First-principles data

Calculations on Nb on Si's site in Zn2Si2As3P in C2 with r²SCAN with HSE06 band edges yield a trap level E_t − E_v (1+/0) of 0.52 eV, a trap depth E_c − E_t (1+/0) of 1.27 eV, a trap level E_t − E_v (0/1-) of 1.25 eV and a trap depth E_c − E_t (0/1-) of 0.54 eV.
Calculations on the Zr_{La} defect in scheelite-type LaAsO₄ (growth conditions most conducive to defect formation) with r²SCAN with HSE06 band edges (remark: further charges may be stable) yield a formation energy (charge +1, Fermi level at VBM) of -1.89 eV, a formation energy (charge 0, Fermi level at VBM) of 2.59 eV and a formation energy (charge -1, Fermi level at VBM) of 6.09 eV.
With PBE0, we obtain for the F_{O}–Cu_{Zn} pair in B4 ZnO a trap level E_t − E_v (1+/0) of 2.48 eV.
With r²SCAN+rVV10, we obtain for In₂MgSe₄ in R3̄m a monolayer thickness between outermost atomic centers of 10.15 Å, a strain ε of the layer when freed from the bulk of -0.2 %, an interlayer distance in the bulk crystal of 13.27 Å and a shortest interlayer contact of 3.92 Å.